At the ωB97X-D3(BJ) level, gaseous WEtF5⁺ (doublet, cation of: ethylpentafluorotungsten) shows a largest F–W–F bond angle of 162 deg.